- NH2/NH-terminated amorphous Si3N4 (4.3 NH2/nm², 4.3 NH/nm²), reaction [CH3O3S]* + Mo(CO)6 → [CH3O3S]Mo(CO)5* + CO at a full inhibitor layer of methanesulfonic acid (bound by MeSO3H + NH2* → CH3SO3* + NH3; 3.4 per nm²), less one molecule per cell,, slab cell with a surface area of 1.16 nm²: rev-vdW-DF2//r2SCAN+rVV10 (remark: not checked against measurements; its edge-sharing tetrahedra may be unusually reactive; one patch of a glass that a learned potential made; the slab has a lower form) apparent activation energy relative to the separated reactants 1.08 eV, surface reaction barrier starting from the adsorbed state 1.66 eV, final-state energy with products adsorbed, relative to reactants at infinite separation 0.82 eV, ΔE, separated reactants → separated products 0.82 eV
- Si27C18O45H54 model of organosilicate glass (SiCOH) with a methyl-to-silicon ratio of 2:3, one HCl molecule, in the limiting constriction of one cell, whose centre lies 2.34 Å from the nearest atom of the undistorted network, shortest contact 1.97 Å for H···H: rev-vdW-DF2 on r2SCAN+rVV10 geometries (remark: not checked against measurements; the glass is a bond-switching model; one of the path's saddles is unconfirmed, so the barrier may be too low; a lower path may be missing; the top is approximate, as no saddle converged) activation energy of permeability (peak of the lowest-barrier path across the glass, gas-phase reference) -0.02 eV, percolation barrier for diffusion through the glass, measured from the deepest site 0.38 eV
- post-reaction complex for the gas-phase ligand metathesis Ni(CH2CHCH2)2 + Si2H6 → NiH(CH2CHCH2) + CH2CHCH2SiH2SiH3, singlet state: ωB97M-V//ωB97X-D3(BJ) (remark: not checked against measurements) ΔH(298 K) relative to separated reactants -24.2 kJ/mol
- a-Al2O3 with a surface OH coverage of 7.2 per nm², reaction O-H* + MoCl5 → O-MoCl4* + HCl at a full inhibitor layer of pyrrole (bound by pyrrole + OH* → C4H4N* + H2O; 2.7 per nm²), in-plane cell area 1.11 nm², pressure of the gas 10 Pa: transition-state theory on optB88-vdW//r2SCAN+rVV10 (remark: not checked against measurements; from a constrained structure, not a true saddle; one patch of a glass that a learned potential made; the separated products may be too high; the slab has a lower form; the true top may be higher; with estimated vibrations) log10(r_net / s⁻¹) per site at 250 °C, competing reactions neglected 4.1, log10(r_net / s⁻¹) per site at 400 °C, competing reactions neglected 4.1, log10(r_net / s⁻¹) per site at 550 °C, competing reactions neglected 3.9
- Al(CH3)Cl2 on the (0001) surface of ruthenium: r2SCAN+rVV10//rev-vdW-DF2 (remark: the same calculation in rev-vdW-DF2 missed its lab check; a bond is so stretched that an adsorbate may be little more than its pieces; some starts fell apart, so it may be short-lived) E_ads (negative if bound) -2.81 eV, formation energy (reference phases: Al(s), CH4(g), HCl(g), H2(g)) -4.36 eV
- complex of one oxygen vacancy and 2 hydrogen atoms near the a-Al2O3/a-In3GaZn2O8 interface, depth in a-Al2O3 = 0.4 Å, relative to interface 2: r²SCAN (remark: one site in one model; a nearby site is lower; a lower state of another sort isn't counted; includes a wider rearrangement of the stack; a lower structure may be missing; the passivant doesn't stay bonded at the defect; the defect moves or rebonds away from this site; its depth differs with its charge; not checked against measurements) dissociation energy into 2 separate interstitial H atoms 5.8 Å into amorphous Al2O3 (positive if bound), Fermi level at the valence band maximum of amorphous In3GaZn2O8 -0.54 eV, binding energy, positive = bound, referenced to 2 separate H interstitial atoms 5.8 Å into the amorphous Al2O3, at E_F = E_mid(a-In3GaZn2O8) -0.54 eV
- Cu in Fm-3m, in compression along [110], other stresses relaxed: r²SCAN separation r(Cu–Cu) of the neighboring atoms pulled apart most under compression to 0% strain 2.527 Å, separation r(Cu–Cu) of the neighboring atoms pulled apart most under compression to 0.8% strain 2.529 Å, separation r(Cu–Cu) of the neighboring atoms pulled apart most under compression to 2% strain 2.533 Å, separation r(Cu–Cu) of the neighboring atoms pulled apart most under compression to 4% strain 2.538 Å, separation r(Cu–Cu) of the neighboring atoms pulled apart most under compression to 6% strain 2.544 Å
- alpha-gallium nitride, Mg_Ga–F_i, lowest-energy structure taken separately for each charge: HSE06 (remark: not checked against measurements) thermodynamic transition level ε(0/-1) relative to the valence band maximum at a hydrostatic volumetric strain of -1.5% 1.273 eV, thermodynamic transition level ε(0/-1) relative to the valence band maximum at a hydrostatic volumetric strain of +1.5% 1.277 eV, defect level E(0/-1) − E_v, (001) biaxial strain of -2% 1.319 eV, defect level E(0/-1) − E_v, (001) biaxial strain of +2% 1.093 eV, defect level E(0/-1) − E_v in the most stable orientation, uniaxially stressed along [100] to -1% strain 1.250 eV, defect level E(0/-1) − E_v in the most stable orientation, uniaxially stressed along [100] to +1% strain 1.224 eV
- amorphous In-Ga-Zn oxide (In:Ga:Zn = 4:2:3), O atom (bonded to 1 Ga and 2 Zn; 3.78 Å from the defect) at interstitial H (charge -1; as H on metal; nearest metals Ga at 1.6 Å, Zn at 2.0 Å, In at 2.7 Å, Zn at 3.0 Å and Zn at 3.3 Å): r²SCAN (remark: such values missed their lab check; a learned potential made the glass; usually not the lowest form at this charge) ¹⁷O QCC (C_Q) 4.38 MHz, asymmetry parameter η of the electric field gradient tensor 0.21
- Mo(CO)6 on the (110) surface of molybdenum: rev-vdW-DF2 (remark: this method missed its lab check) E_ads (negative if bound) -4.69 eV, formation energy (reference phases: Mo(s), CH4(g), H2O(g), H2(g)) 6.74 eV
- amorphous In-Ga-Zn oxide (In:Ga:Zn = 1:1:2), O atom (bonded to 1 In, 1 Ga and 2 Zn at 1.82 to 2.27 Å), defect-free, quenched sample 4: HSE06 on r2SCAN geometries (remark: such values missed their lab check; a learned potential made the glass) ¹⁷O QCC (C_Q) 3.29 MHz
- amorphous oxide of In and Zn in the atomic ratio 1:5, O atom (bonded to 1 In and 3 Zn; 2.59 Å from the defect) at interstitial H (charge -1; as a hydroxyl; nearest metals Zn at 2.3 Å, Zn at 2.4 Å, Zn at 2.4 Å, Zn at 2.5 Å and In at 2.8 Å): r²SCAN (remark: such values missed their lab check; a learned potential made the glass; it may ionize in a larger cell; metals trap two of the electrons, and in HSE06 such forms are almost never as stable as charge +1) ¹⁷O QCC (C_Q) -1.86 MHz, asymmetry parameter η of the electric field gradient tensor 0.28
- polar dissociation of an isolated GeHF molecule to GeF⁺ and H⁻ by electron impact: CCSD(T)//ωB97X-D3(BJ) (remark: not checked against measurements) 0 K thermochemical threshold energy 9.62 eV
- epitaxial Pd strained to the in-plane lattice of Pt(110): r2SCAN+rVV10 (remark: this method missed its lab check on wetting; the program warned about an electronic state; the slab's magnetism may be an artefact) burial energy per atom of the first monolayer, below the substrate's top layer 0.25 eV
- glassy InGaZnO4, O atom (bonded to 2 In and 2 Ga; 2.35 Å from the defect) at interstitial H (charge +1; as a hydroxyl; nearest metals Ga at 2.4 Å, Zn at 2.4 Å, Zn at 2.5 Å, Zn at 2.8 Å and Ga at 2.9 Å): r²SCAN (remark: such values missed their lab check; a learned potential made the glass) ¹⁷O QCC (C_Q) 2.75 MHz, asymmetry parameter η of the electric field gradient tensor 0.79
- aqueous [In(CH3N5)(OH)2(H2O)3]⁺, distorted octahedral, singlet, ligand bound by 1 ring N, protonated at ring N; ligand, in any protonation state: 5-aminotetrazolate: B3LYP-D4/C-PCM with no outer waters oxygen–hydrogen bond length for the most positive hydrogen 0.973 Å, ZPE 430.6 kJ/mol, CN of In 6
- gas-phase fragmentation of the BCl2I⁻ anion to BClI⁻ and atomic chlorine: ωB97M-V//ωB97X-D3(BJ) (remark: not checked against measurements) 0 K dissociation energy 4.07 eV
- substitutional Mn on the Si site at the (112)[1-10] symmetric tilt grain boundary of C11b MoSi2, 1.22 solute atoms/nm²: PBEsol + Landauer transport (remark: the same calculation in r2SCAN missed its lab check on pure metals' clean boundaries; the functionals differ widely on the added resistance; what a magnetic solute adds depends strongly on the functional; the functionals differ on the solute's moment; may not be converged; sensitive to the cell, as the crystal has few channels) segregation-induced change in GB specific resistance 9.3 fΩ m², specific resistance (resistance × area) 23.0 fΩ m², average electron reflection coefficient 76.9 %, area-normalised Landauer conductance, G/A 0.03339 ×10¹⁵ S/m²
- SiMe3Cl adsorbed on α-cristobalite SiO2(101) with 2.4 OSiMe3 and 2.4 OH per nm², adsorbed as the whole molecule, 0.61 per square nanometre: r2SCAN+rVV10 (remark: one of several forms of this termination) net Bader charge of the adsorbate 0.01 e, adsorbate-induced shift of the vacuum level 0.23 eV
- bare Si(100), with buckled dimers (p(2×2)), surface Si atom (bonded to 3 Si, and to Si of the adsorbate; 0.3 Å below the adsorbate-free surface's top heavy atom) beside reacted SiCl4 (split into Cl3Si (on Si) and Cl (on Si)), coverage 0.85 per nm²: r2SCAN+rVV10 (remark: other products may be lower) shortest Si–Si bond 2.35 Å, max. Si-Si bond distance 2.41 Å, Si–Si bond distance to the adsorbed species 2.32 Å
- the reaction Mo((CH3)3CNH)((CH3)3CN)(NH)* → Mo((CH3)3CNH2)((CH3)3CN)N* on Mo/N-terminated β-Mo2N(001): RPBE//rev-vdW-DF2 reaction barrier measured from the adsorbed reactant 2.09 eV
- reaction AlH2(OH2)(g) + e⁻ → AlH2(g) + H2O⁺(g) + 2e⁻: B2GP-PLYP-D3(BJ)//ωB97X-D3(BJ) (remark: not checked against measurements) 0 K thermochemical threshold energy 13.06 eV
- the reaction CpH* → (Cp)* + H* on Al-terminated γ-TiAl(110): RPBE//rev-vdW-DF2 energy of the activated complex relative to the reactant in the gas phase 0.90 eV
- reaction CoF(CO)2(g) → CoF(CO)(g) + CO(g): r2SCAN-D4//ωB97X-D3(BJ) (remark: not checked against measurements) bond cleavage energy at 0 K 1.18 eV